w-aluminum nitride, C-Sc pair (CN–ScAl), in its lowest form at each charge; r2SCAN meta-GGA (remark: not checked against measurements); minimum principal component of the elastic dipole tensor, charge state +3, Fermi level at the valence band maximum (positive for expansion): 10.3 eV; middle principal elastic dipole moment at charge +3, Fermi level at VBM (sign convention: positive expands the crystal): 11.3 eV; P_max(q = +3, E_F = E_VBM), largest eigenvalue of the elastic dipole tensor (positive = expansion): 34.7 eV
α-quartz silicon dioxide (space group P3₂21), N-Na pair (N_O–Naᵢ), in its lowest form at each charge; DD-r2SCAN (remark: the supercell may bias an open shell's anisotropy; not checked against measurements); minimum principal component of the elastic dipole tensor, charge state +1, Fermi level at the valence band maximum (positive for expansion): 0.7 eV; middle principal elastic dipole moment at charge +1, Fermi level at VBM (sign convention: positive expands the crystal): 2.5 eV; P_max(q = +1, E_F = E_VBM), largest eigenvalue of the elastic dipole tensor (positive = expansion): 8.5 eV
ordered Hf₀.₅Zr₀.₅O₂ (space group Pc), Al-W pair (AlZr–WHf), an ordered alloy, in its lowest form at each charge; r2SCAN meta-GGA (remark: the supercell may bias an open shell's anisotropy; not checked against measurements); P_min (q = 0), lowest principal value of the elastic dipole tensor P_ij (P > 0 for expansion): -17.8 eV; second-largest principal component of the elastic dipole tensor for charge state 0 (positive if the defect expands the lattice): -10.4 eV; highest principal component of the elastic dipole tensor, P_max (charge state 0, positive for expansion of the host): -6.0 eV
wurtzite gallium(III) nitride, B-Mg pair (BGa–MgGa), in its lowest form at each charge; DD-r2SCAN (remark: not checked against measurements); minimum principal component of the elastic dipole tensor, charge state -1, Fermi level at the valence band maximum (positive for expansion): -14.6 eV; middle principal elastic dipole moment at charge -1, Fermi level at VBM (sign convention: positive expands the crystal): -12.2 eV; P_max(q = -1, E_F = E_VBM), largest eigenvalue of the elastic dipole tensor (positive = expansion): -11.9 eV
monoclinic hafnium dioxide, La-H pair (La_Hf–Hᵢ), in its lowest form at each charge; DD-r2SCAN (remark: not checked against measurements); P_min (q = 0), lowest principal value of the elastic dipole tensor P_ij (P > 0 for expansion): 12.9 eV; second-largest principal component of the elastic dipole tensor for charge state 0 (positive if the defect expands the lattice): 23.1 eV; highest principal component of the elastic dipole tensor, P_max (charge state 0, positive for expansion of the host): 24.8 eV
diamond cubic silicon (space group Fd3̄m), Te-vacancy complex (TeSi–VSi), in its lowest form at each charge; DD-r2SCAN; minimum principal component of the elastic dipole tensor, charge state +1, Fermi level at the valence band maximum (positive for expansion): -14.0 eV; middle principal elastic dipole moment at charge +1, Fermi level at VBM (sign convention: positive expands the crystal): 1.8 eV; P_max(q = +1, E_F = E_VBM), largest eigenvalue of the elastic dipole tensor (positive = expansion): 5.9 eV
4H-SiC (space group P63mc), Sc on Si's site next to interstitial F, in its lowest form at each charge; DD-r2SCAN (remark: not checked against measurements); minimum principal component of the elastic dipole tensor, charge state +1, Fermi level at the valence band maximum (positive for expansion): 24.5 eV; middle principal elastic dipole moment at charge +1, Fermi level at VBM (sign convention: positive expands the crystal): 25.4 eV; P_max(q = +1, E_F = E_VBM), largest eigenvalue of the elastic dipole tensor (positive = expansion): 32.0 eV
monoclinic zirconium oxide (space group P2₁/c), La-H pair (La_Zr–Hᵢ), in its lowest form at each charge; DD-r2SCAN (remark: not checked against measurements); minimum principal component of the elastic dipole tensor, charge state -2, Fermi level at the valence band maximum (positive for expansion): 15.4 eV; middle principal elastic dipole moment at charge -2, Fermi level at VBM (sign convention: positive expands the crystal): 18.0 eV; P_max(q = -2, E_F = E_VBM), largest eigenvalue of the elastic dipole tensor (positive = expansion): 26.9 eV
cubic boron nitride, C-Mg pair (CB–MgB), in its lowest form at each charge; DD-r2SCAN (remark: not checked against measurements); minimum principal component of the elastic dipole tensor, charge state +1, Fermi level at the valence band maximum (positive for expansion): 18.3 eV; middle principal elastic dipole moment at charge +1, Fermi level at VBM (sign convention: positive expands the crystal): 22.2 eV; P_max(q = +1, E_F = E_VBM), largest eigenvalue of the elastic dipole tensor (positive = expansion): 24.1 eV
beta-Ga2O3 (space group C2/m), Be on Ga's site next to Sn on Ga's site, in its lowest form at each charge; r2SCAN meta-GGA (remark: not checked against measurements); P_min (q = 0), lowest principal value of the elastic dipole tensor P_ij (P > 0 for expansion): -2.0 eV; second-largest principal component of the elastic dipole tensor for charge state 0 (positive if the defect expands the lattice): -1.8 eV; highest principal component of the elastic dipole tensor, P_max (charge state 0, positive for expansion of the host): -0.7 eV
corundum (aluminium oxide), substitutional Os on the Al site (OsAl), in its lowest form at each charge; HSE06 hybrid DFT (remark: the supercell may bias an open shell's anisotropy; not checked against measurements); minimum principal component of the elastic dipole tensor, charge state +1, Fermi level at the valence band maximum (positive for expansion): 7.6 eV; middle principal elastic dipole moment at charge +1, Fermi level at VBM (sign convention: positive expands the crystal): 10.1 eV; P_max(q = +1, E_F = E_VBM), largest eigenvalue of the elastic dipole tensor (positive = expansion): 16.6 eV
cubic scandium(III) oxide, interstitial Zn (Znᵢ), in the lowest form on its migration path; r2SCAN meta-GGA (remark: not checked against measurements); minimum principal component of the elastic dipole tensor, charge state +2, Fermi level at the valence band maximum (positive for expansion): 7.1 eV; middle principal elastic dipole moment at charge +2, Fermi level at VBM (sign convention: positive expands the crystal): 7.1 eV; P_max(q = +2, E_F = E_VBM), largest eigenvalue of the elastic dipole tensor (positive = expansion): 9.5 eV
wurtzite ZnO (space group P63mc), interstitial Pd, in the lowest form on its migration path; HSE06 hybrid DFT (remark: a rival form or path lies close; not checked against measurements); P_min (q = 0), lowest principal value of the elastic dipole tensor P_ij (P > 0 for expansion): 14.2 eV; second-largest principal component of the elastic dipole tensor for charge state 0 (positive if the defect expands the lattice): 17.7 eV; highest principal component of the elastic dipole tensor, P_max (charge state 0, positive for expansion of the host): 20.3 eV